We ran scalar-relativistic r2SCAN on the argon–iodine neutral-atom pair in isolation (lowest electronic state found, spin-unrestricted) and found that its net number of unpaired electrons at 0.7 Å is 3, its net number of unpaired electrons at 0.8 Å is 3, its net number of unpaired electrons at 0.9 Å is 1, its net number of unpaired electrons at 1 Å is 1, its net number of unpaired electrons at 1.1 Å is 1 and its net number of unpaired electrons at 1.2 Å is 1.

We ran scalar-relativistic r2SCAN on an isolated pair of neutral Se and Ta atoms (lowest electronic state found, spin-unrestricted) (remark: spin-contaminated, so the true ground state's may differ) and found that its net number of unpaired electrons at 1.5 Å is 1, its net number of unpaired electrons at 1.6 Å is 1, its net number of unpaired electrons at 1.8 Å is 1 and its net number of unpaired electrons at 2 Å is 1.

We ran scalar-relativistic r2SCAN on an isolated pair of neutral Al and Fe atoms (lowest electronic state found, spin-unrestricted) and found that its net number of unpaired electrons at 0.15 Å is 1, its net number of unpaired electrons at 0.2 Å is 1, its net number of unpaired electrons at 0.25 Å is 1, its net number of unpaired electrons at 0.3 Å is 1, its net number of unpaired electrons at 0.35 Å is 1 and its net number of unpaired electrons at 0.4 Å is 1.

When an isolated pair of neutral Sn and Hf atoms (lowest electronic state found, spin-unrestricted) is calculated with scalar-relativistic LDA (remark: unlike r2SCAN's), the net number of unpaired electrons at 1.5 Å is 0.00.

We ran scalar-relativistic Hartree-Fock on the helium–argon neutral-atom pair in isolation (lowest electronic state found, spin-unrestricted) (remark: unlike r2SCAN's) and found that its net number of unpaired electrons at 0.125 Å is 2, its net number of unpaired electrons at 0.25 Å is 2 and its net number of unpaired electrons at 0.9 Å is 2.

When the lanthanum–gold neutral-atom pair in isolation (lowest electronic state found, spin-unrestricted) is calculated with scalar-relativistic r2SCAN, the net number of unpaired electrons at 0.9 Å is 2, the net number of unpaired electrons at 1 Å is 2, the net number of unpaired electrons at 1.1 Å is 2, the net number of unpaired electrons at 1.2 Å is 2, the net number of unpaired electrons at 1.3 Å is 2 and the net number of unpaired electrons at 1.4 Å is 2.

When the oxygen–bismuth neutral-atom pair in isolation (lowest electronic state found, spin-unrestricted) is calculated with scalar-relativistic ωB97M-V (remark: unlike r2SCAN's), the net number of unpaired electrons at 0.9 Å is 1.

We ran scalar-relativistic ωB97M-V on the yttrium–iodine neutral-atom pair in isolation (lowest electronic state found, spin-unrestricted) (remark: unlike r2SCAN's) and found that its net number of unpaired electrons at 1.5 Å is 2 and its net number of unpaired electrons at 1.6 Å is 0.00.

We ran scalar-relativistic MP2 on the neon–platinum neutral-atom pair in isolation (lowest electronic state found, spin-unrestricted) (remark: unlike r2SCAN's) and found that its net number of unpaired electrons at 2 Å is 0.00.

When the lutetium–gold neutral-atom pair in isolation (lowest electronic state found, spin-unrestricted) is calculated with scalar-relativistic LDA (remark: unlike r2SCAN's), the net number of unpaired electrons at 0.45 Å is 0.00, the net number of unpaired electrons at 0.6 Å is 2 and the net number of unpaired electrons at 1.5 Å is 0.00.

We ran scalar-relativistic r2SCAN on the technetium–osmium neutral-atom pair in isolation (lowest electronic state found, spin-unrestricted) and found that its net number of unpaired electrons at 1.6 Å is 3, its net number of unpaired electrons at 1.8 Å is 3 and its net number of unpaired electrons at 2 Å is 3.

We ran scalar-relativistic CCSD(T) on the rhodium–lead neutral-atom pair in isolation (lowest electronic state found, spin-unrestricted) (remark: unlike r2SCAN's) and found that its net number of unpaired electrons at 1.3 Å is 1.

When an isolated pair of neutral P and Pb atoms (lowest electronic state found, spin-unrestricted) is calculated with scalar-relativistic LDA (remark: unlike r2SCAN's), the net number of unpaired electrons at 0.45 Å is 1 and the net number of unpaired electrons at 0.5 Å is 1.

When the gallium–palladium neutral-atom pair in isolation (lowest electronic state found, spin-unrestricted) is calculated with scalar-relativistic ωB97M-V (remark: unlike r2SCAN's), the net number of unpaired electrons at 1 Å is 1.

We ran scalar-relativistic MP2 on an isolated pair of neutral Sr and Sn atoms (lowest electronic state found, spin-unrestricted) (remark: unlike r2SCAN's) and found that its net number of unpaired electrons at 0.5 Å is 6 and its net number of unpaired electrons at 0.7 Å is 0.00.

We ran scalar-relativistic r2SCAN on the beryllium–phosphorus neutral-atom pair in isolation (lowest electronic state found, spin-unrestricted) and found that its net number of unpaired electrons at 0.07 Å is 1, its net number of unpaired electrons at 0.1 Å is 1, its net number of unpaired electrons at 0.125 Å is 1, its net number of unpaired electrons at 0.15 Å is 1, its net number of unpaired electrons at 0.2 Å is 1 and its net number of unpaired electrons at 0.25 Å is 1.

When the silicon–rhodium neutral-atom pair in isolation (lowest electronic state found, spin-unrestricted) is calculated with scalar-relativistic ωB97M-V (remark: unlike r2SCAN's), the net number of unpaired electrons at 0.7 Å is 1.

We ran scalar-relativistic r2SCAN on the nitrogen–chromium neutral-atom pair in isolation (lowest electronic state found, spin-unrestricted) and found that its net number of unpaired electrons at 0.8 Å is 3, its net number of unpaired electrons at 0.9 Å is 3, its net number of unpaired electrons at 1 Å is 3, its net number of unpaired electrons at 1.1 Å is 3, its net number of unpaired electrons at 1.2 Å is 3 and its net number of unpaired electrons at 1.3 Å is 3.

We ran scalar-relativistic r2SCAN on the argon–technetium neutral-atom pair in isolation (lowest electronic state found, spin-unrestricted) and found that its net number of unpaired electrons at 1.2 Å is 3, its net number of unpaired electrons at 1.3 Å is 3, its net number of unpaired electrons at 1.4 Å is 3, its net number of unpaired electrons at 1.5 Å is 3, its net number of unpaired electrons at 1.6 Å is 3 and its net number of unpaired electrons at 1.8 Å is 3.

When the nitrogen–tungsten neutral-atom pair in isolation (lowest electronic state found, spin-unrestricted) is calculated with scalar-relativistic r2SCAN, the net number of unpaired electrons at 0.2 Å is 1, the net number of unpaired electrons at 0.25 Å is 1, the net number of unpaired electrons at 0.3 Å is 1, the net number of unpaired electrons at 0.35 Å is 1, the net number of unpaired electrons at 0.4 Å is 1 and the net number of unpaired electrons at 0.45 Å is 1.

When the osmium–gold neutral-atom pair in isolation (lowest electronic state found, spin-unrestricted) is calculated with scalar-relativistic ωB97M-V (remark: unlike r2SCAN's), the net number of unpaired electrons at 2 Å is 3, the net number of unpaired electrons at 2.2 Å is 3 and the net number of unpaired electrons at 2.4 Å is 3.

We ran scalar-relativistic r2SCAN on a system of two uncharged Ni atoms in free space (lowest electronic state found, spin-unrestricted) and found that its net number of unpaired electrons at 1.4 Å is 2, its net number of unpaired electrons at 1.5 Å is 2, its net number of unpaired electrons at 1.6 Å is 2, its net number of unpaired electrons at 1.8 Å is 2 and its net number of unpaired electrons at 2 Å is 2.

We ran scalar-relativistic PBE0 on the hydrogen–boron neutral-atom pair in isolation (lowest electronic state found, spin-unrestricted) (remark: unlike r2SCAN's) and found that its net number of unpaired electrons at 0.2 Å is 0.00.

We ran scalar-relativistic MP2 on the scandium–indium neutral-atom pair in isolation (lowest electronic state found, spin-unrestricted) (remark: unlike r2SCAN's) and found that its net number of unpaired electrons at 0.35 Å is 0.00, its net number of unpaired electrons at 1.4 Å is 0.00, its net number of unpaired electrons at 1.5 Å is 0.00, its net number of unpaired electrons at 1.6 Å is 0.00 and its net number of unpaired electrons at 1.8 Å is 0.00.